Crystal & Space group & Method & Remark & Enthalpy of formation [eV per atom] \\
\hline
GeSi2O6 & C222 & GGA-PBE & doubtful: it includes the strain energy of another functional's geometry & -2.39 \\